Sb5SeY6 [C2/m], As_Sb (site 2 of 3), 1 in 15
functional: DFT-r2SCAN
average DOS within approximately ±0.4 eV of the Fermi level: 0.209 states/eV per atom

La2N2Ni [I4/mmm], C_N, 1 in 10
functional: DFT-r2SCAN
a-axis length: 3.776 Å
lattice parameter c: 12.06 Å
average distance from the dopant atom to the nearest neighboring atom: 1.797 Å
change in average atomic volume: 0.955 %

CoPt2Ni3 [P-3m1], (10-10) surface, 9.1 Å film
functional: DFT-r2SCAN
average DOS within approximately ±0.2 eV of the Fermi level: 0.915 states/eV per atom
degree of spin polarisation around E_F: -59.74 %
largest single-site spin moment (m_max): 2.212 μB

Cd6HgTe7 [R3m], Te_Cd[0] (site 5 of 6), 42-atom cell, from the pure elements
functional: MACE-MPA-0 (machine-learned potential)
energy of formation: 1.96 eV

Ag2BaSe2SiTe2(100) [C2], 7.3 Å film
functional: DFT-HSE06
calculated VBM–CBM gap: 2.50 eV

Co2PtSi2, (100)-oriented slab, about 13 Å thick (on the ordered crystal's own axes)
functional: rev-vdW-DF2
average DOS within approximately ±0.2 eV of the Fermi level: 0.744 states/eV per atom

Br4Cl2Rb2Tc(101) [I4/mmm], 11.7 Å film
functional: DFT-PBEsol
surface formation energy: 0.08 J m-2

MgCdZn2O4 [I-4m2], (100) surface, 11.1 Å film
functional: DFT-HSE06
mean distance to the closest neighbouring atom: 2.101 Å
distance between the top and bottom atomic planes of the slab: 9.168 Å
separation of the closest pair of atoms: 2.024 Å

ZrCu4Zn [F-43m]
functional: HSE03
average DOS within approximately ±0.4 eV of the Fermi level: 0.292 states/eV per atom

ordered Mg0.5Cd0.5Te [Cm]
functional: sX-LDA
orientationally averaged effective hole mass (harmonic average): 0.323 mₑ

Hf2N6Sc3Zr [C2/m]
functional: DFT-PBEsol
lowest Γ-point phonon frequency excluding acoustic modes (imaginary reported as negative): 142.3 cm-1

arsenopyrite-type IrN2, Ag_Ir, 1 in 16
functional: DD-r2SCANH
calculated widest DOS gap near the Fermi level E_F: 0.218 eV
calculated highest occupied to lowest unoccupied eigenvalue gap: 0.218 eV

Hf7C3 [R-3m], Zr substituting for Hf (site 4 of 4), 1 in 28
functional: MS0
remark: doubtful: it includes the strain energy of another functional's geometry
energy of substitution: 0.02 eV

Co4Ni8Pt [C2/m]
functional: DFT-r2SCAN
average DOS within approximately ±0.4 eV of the Fermi level: 1.010 states/eV per atom
degree of spin polarisation around E_F: -72.14 %
largest single-site spin moment (m_max): 2.022 μB

AlMn3Nb2(10-10) [P63/mmc], 12.5 Å film
functional: DFT-HSE06
remark: doubtful: it includes the strain energy of another functional's geometry
surface formation energy: 2.32 J m-2

BFe2Rh6 [Fm-3m]
functional: DFT-r2SCAN
remark: without LO-TO splitting
highest phonon wavenumber at q = 0 (without LO–TO splitting): 657 cm-1

Cd2MgTe3(110) [Cmc21], 9.0 Å film
functional: DFT-r2SCAN
surface formation energy: 0.28 J m-2

Mg3O8V2 [Cmce], In_Mg (site 2 of 2), 1 in 6
functional: DFT-r2SCAN
a-axis length: 6.098 Å
unit-cell parameter b: 11.57 Å
lattice parameter c: 8.347 Å
mean distance between the dopant and its 6 nearest neighbours: 2.158 Å
change in average atomic volume: 3.022 %

Ga2PtZr2 [P4/mbm]
functional: DFT-r2SCAN
average DOS within approximately ±0.4 eV of the Fermi level: 0.378 states/eV per atom

Se4SnZr [C2/m], atomically thin sheet, 2 layers
functional: r2SCAN+D3(BJ)
mean distance to the closest neighbouring atom: 2.688 Å
thickness between the outermost atoms: 9.406 Å
average interlayer spacing: 6.248 Å

Au3Ca2Pd2 [C2/m]
functional: DFT-r2SCAN
volume: 20.2 Å³/atom

NbRu6Ta2Ti3 [P4mm], Ru_Ti[0] (site 3 of 3), 24-atom cell, from the pure elements
functional: DFT-HSE06
remark: doubtful: it includes the strain energy of another functional's geometry
energy of formation: 2.66 eV

CsO8P2Ta [C2/m], Cl_O (site 2 of 3), 1 in 24
functional: DFT-PBEsol
total magnetic moment per cell: 0.999 μB
largest single-site spin moment (m_max): 0.163 μB

PtSeTe [P3m1], V_Pt[0] (site 3 of 5), 45-atom cell
functional: optB88-vdW
average DOS within approximately ±0.4 eV of the Fermi level: 0.383 states/eV per atom